Simulation summary

Calculations on C substituting for O paired with Zn substituting for Al (C_{O}–Zn_{Al}) in α-alumina in R-3c (charge -1, spin 1, about C1 symmetry, nucleus: Al with 5 O at 1.87 to 2.01 Å and 1 C at 1.91 Å, 1.91 Å from the atom with the most spin) with r²SCAN on HSE06 geometries yield a ²⁷Al nuclear quadrupole coupling constant (NQCC) of -13.5 MHz and an atomic spin population (Voronoi partitioning) of 0.007 electrons.
Calculations on Fe substituting for Ga paired with a H interstitial (Fe_{Ga}–H_{i}) in β-gallium oxide (6-coordinate Ga site, mean Ga–O bond length 2.00 Å, spin-only moments 5 μB (charge +1) and 4 μB (charge 0), charge +1 in a higher-lying local minimum) with HSE06 hybrid DFT yield a mass-weighted atomic displacement between the relaxed +1 and 0 charge states of 1.84 amu^½ Å and a largest shift in atomic position between the relaxed +1 and 0 charge states of 0.45 Å.
With harmonic transition-state theory on r²SCAN+rVV10//rev-vdW-DF2, we obtain for IrCl(CO)3(ads) → IrCl(CO)2(ads) + CO(ads) on Zn-covered Ir(111), initial Zn coverage 15.5 atoms nm⁻² (lateral cell area: 1.03 nm²) (remark: the same calculation in rev-vdW-DF2 missed its lab check on clean surfaces' barriers; it may split as it lands; the barrier may be too high, as the path starts above the reactants' lowest state; the path may rise further; only an estimate, as no saddle converged; may be too fast, as any rise to the separated fragments isn't counted; further bonds break past the saddle) a lg(k_fwd/s⁻¹) at 200 °C of -4.6, a lg(k_fwd/s⁻¹) at 300 °C of -1.5 and a lg(k_fwd/s⁻¹) at 400 °C of 0.6.
Calculations on the reaction cyclo[C(CHCH2)CHCHCHCH]* → cyclo[C(CCH2)CHCHCHCH]* + H* on Ru/Si-terminated CsCl-type RuSi(110) precovered with 14.4 Si per nm² (lateral cell area: 0.97 nm²) with RPBE//rev-vdW-DF2 (remark: the barrier may be too high, as the path starts above the reactants' lowest state; the surface itself rearranges; the layer rearranges into a higher form than its reference, and a lower one may exist) yield a transition-state destabilization relative to the clean surface, both energies referenced to the gas (positive = less stable) of 0.29 eV.